DFT-HSE06 predicts that Mn2SnSe4 (Cmmm) has a formation energy of -0.75 eV/atom.
DFT-PBEsol gives Ca2PtSe (R-3m) (remark: doubtful: two programs disagree under PBEsol) a formation energy of -1.25 eV/atom.